formula  functional  barrier height for holes going from the film to the substrate [eV]  barrier height for electrons going from the substrate to the film [eV]  experimental value
Al2O3(01-12) [R-3c] covered by InGaZnO4(11-20) [R3m]  r2SCAN+rVV10 with HSE06 band edges  0.813  -4.40  the interface of InGaZnO4 with Al2O3: valence band offset 0.95 eV (InGaZnO4's edge is the higher, film), conduction band offset 2.35 eV (Al2O3's edge is the higher, film)
LaAlO3(11-20) [R-3c] covered by GaSb(110) [F-43m]  r2SCAN+rVV10 with HSE06 band edges  3.86  -0.767  -
ZnO(11-20) [P63mc] covered by CaNb2O4(010) [Pbcm]  r2SCAN+rVV10 with HSE06 band edges  2.76  2.33  -
FeP2(010) [Pnnm] covered by V2O5(001) [P21/m]  r2SCAN+rVV10 with HSE06 band edges  -1.41  -0.189  -